- Sr₂PtSe (P4/mmm): PBEsol bulk modulus B 47 GPa
- Mg₂RhAl₂In (C2/m): PET-MAD-S 1.6 (machine-learned potential) bulk modulus B 84 GPa
- Ti₄FeNi (P4/mmm): PBEsol bulk modulus B 160 GPa
- CaMg₄Ge₃ (P4/mmm): r2SCAN bulk modulus B 56 GPa
- ZrTi4HfN6 (P3m1): PET-OMAD-S (machine-learned potential) bulk modulus B 254 GPa
- HfRuNiAl (F4̄3m): PET-OMat-S (machine-learned potential) bulk modulus B 174 GPa
- Li₃Nb₂VCo₃Al₃ (Imm2): PET-OMat-S+D3(BJ) (machine-learned potential) bulk modulus B 150 GPa
- LuSb₂O₄Cl (P4/mmm): MACE-MPA-0 (machine-learned potential) bulk modulus B 84 GPa
- In3Ga2AsSb4 (R3m): PET-MAD-S 1.6 (machine-learned potential) bulk modulus B 46 GPa
- Ba₂RuCuN (P4/mmm): MACE-MPA-0 (machine-learned potential) bulk modulus B 38 GPa
- Sn₂SSe₂Te (P3m1): rVV10 bulk modulus B 36 GPa
- MgZnSn2As4 (I-4): MACE-MPA-0 (machine-learned potential) bulk modulus B 56 GPa